DFT (r2SCAN) gives the barium palladium arsenide Ba2Pd5As3 in Ibam a density of 8.08 g cm⁻³, an energy relative to competing phases of 58 meV atom⁻¹, a crystal binding energy relative to isolated atoms of 4.08 eV per atom and a total density of states (TDOS) at EF of 0.62 per eV per atom.